Computed values

gas-phase reaction EtCpRh(CO)2 + CH3CH2OH → Rh(CH3CH2O)(CO)2 + EtCpH, EtCpH: 1-ethylcyclopentadiene / PBE0-D3(BJ)//ωB97X-D3(BJ) (remark: the same calculation in ωB97M-V missed its lab check on activation energies; the saddle lies below the separated products) / activation enthalpy at 298 K (from separated reactants, singlet path) 88.5 kJ/mol
uncoated hexagonal La2O3 (0001), ordered monolayer of C6H6O (R-OH → RO* + H*, R = phenyl, H* on a surface anion) / r²SCAN+rVV10 on rev-vdW-DF2 geometries (remark: this kind of calculation missed its lab check; at one density or more, includes a rearrangement of the surface) / packing density with the lowest energy per molecule (out of 2.99, 3.74 and 4.99) 3.74 molecules/nm²
zinc(II) oxide, interstitial magnesium atom (Mg_i), q = +2, without phonon-carrier scattering, orientational average / HSE06 (partly with r²SCAN force constants) + T-matrix and Boltzmann transport (remark: the same calculation in r2SCAN missed its lab check on dopants that give free carriers; the defect's scattering is probably a little low; rough, as an atom is too loosely held to be harmonic) / lattice thermal conductivity at 300 K (1e17 defects/cm³) 54.1 W/(m K) / lattice thermal conductivity at 300 K (1e18 defects/cm³) 53.3 W/(m K) / lattice thermal conductivity at 300 K (1e19 defects/cm³) 48.4 W/(m K) / lattice thermal conductivity at 300 K (1e20 defects/cm³) 29.5 W/(m K) / lattice thermal conductivity at 300 K (1e21 defects/cm³) 8.32 W/(m K)
amorphous In-Ga-Zn-O (In:Ga:Zn = 2:3:1), In atom (neighbours O at 2.08, 2.08, 2.12, 2.16 and 2.23 Å; nearest metal Ga at 3.08 Å; 2.07 Å from the defect) at an O vacancy (charge +2; the missing O was bonded to 2 In and 1 Ga; nearest metals In at 2.1 Å, In at 2.4 Å, Ga at 2.8 Å, Ga at 3.1 Å and Zn at 3.3 Å) / HSE06 on r²SCAN geometries (remark: such values missed their lab check, which had only other elements; a learned potential made the glass; includes a lasting rearrangement of the glass; the sign means little, as η is near 1) / quadrupole coupling C_Q of ¹¹⁵In 211 MHz / field-gradient asymmetry η 0.93
gaseous Ni(CO)3(py), name: tricarbonyl(pyridine)nickel / ωB97M-V//ωB97X-D3(BJ) (remark: not checked against measurements) / adiabatic electron affinity (the anion is in loosely held pieces) 0.56 eV / anion vertical detachment energy (the anion is in loosely held pieces) 1.33 eV
2H-WS2 (P63/mmc), vacancy of W next to interstitial H, 2H polytype, at the measured lattice, charge -1, Cs symmetry, local vibrational mode: the 2nd highest of 3, a bend or wag of H across its bond to S / DFT (r2SCAN) (remark: the ground state's spin is unsure) / harmonic wavenumber 711 cm-1 / harmonic wavenumber (D in place of the defect's H) 514 cm-1 / harmonic wavenumber (³⁴S in place of ³²S at an S 1.35 Å from the defect's H) 710 cm-1
Ge(111) with one H on each top Ge atom, etch step (*Ge)SiBr3 + Br(g) → *Ge• + SiBr4(g) (Br• breaking the last Si-Ge back bond, from the Si side), A = 1.25 nm² per surface cell / HSE06-D3(BJ)//r²SCAN+rVV10 (remark: this method missed its lab check on barriers; a barrierless path may exist; its electronic state is in doubt; semilocal DFT tends to lower or remove radicals' barriers; without the halogen atom's spin-orbit coupling) / transition-state energy (relative to the separated reactants) 0.02 eV
amorphous In-Ga-Zn-O (In:Ga:Zn = 5:1:6), O atom (bonded to 3 In; to 4 In without the defect; 3.64 Å from the defect) at an O vacancy (charge 0; the missing O was bonded to 3 In; nearest metals In at 1.5 Å, In at 2.2 Å, In at 2.6 Å, In at 3.5 Å and Zn at 3.5 Å) / HSE06 on r²SCAN geometries (remark: such values missed their lab check; a learned potential made the glass; includes a lasting rearrangement of the glass) / quadrupole coupling C_Q of ¹⁷O 5.39 MHz